First-principles data

LaNiF₆ (space group P1̄), ion: F, by: vacancy, directions: 3 | r²SCAN+U (on a learned potential's structures, which DFT didn't relax again where its forces were small, with any size correction from that potential's own relaxations) (remark: here with no correction for the supercell's size) | fluorine vacancy migration energy for three-dimensional diffusion 0.30 eV
NiSnF₄ (space group P1̄) | r²SCAN+U (on a learned potential's structures, which DFT didn't relax again where its forces were small, with any size correction from that potential's own relaxations) (remark: here with no correction for the supercell's size) | fluorine vacancy migration energy for three-dimensional diffusion 0.89 eV
AgTa₂F₁₂ (space group P1̄) | r²SCAN+rVV10 (on a learned potential's structures, which DFT didn't relax again where its forces were small, with any size correction from that potential's own relaxations) (remark: here with no correction for the supercell's size) | fluorine vacancy migration energy for three-dimensional diffusion 0.75 eV
PdF2-type NiF₂ (space group Pa3̄), ion: F, by: vacancy, directions: 3 | r²SCAN+U (on a learned potential's structures, which DFT didn't relax again where its forces were small, with any size correction from that potential's own relaxations) | fluorine vacancy migration energy for three-dimensional diffusion 0.42 eV
NiGe₂F₆ (space group Pa3̄), ion: F, by: vacancy, directions: 3 | r²SCAN+U (on a learned potential's structures, which DFT didn't relax again where its forces were small, with any size correction from that potential's own relaxations) | fluorine vacancy migration energy for three-dimensional diffusion 0.38 eV
SrNbF₆ (space group R3̄m) | r²SCAN (on a learned potential's structures, which DFT didn't relax again where its forces were small, with any size correction from that potential's own relaxations) | fluorine vacancy migration energy for three-dimensional diffusion 0.28 eV
CaNbF₆ (space group R3̄m), ion: F, by: vacancy, directions: 3 | r²SCAN (on a learned potential's structures, which DFT didn't relax again where its forces were small, with any size correction from that potential's own relaxations) | fluorine vacancy migration energy for three-dimensional diffusion 0.53 eV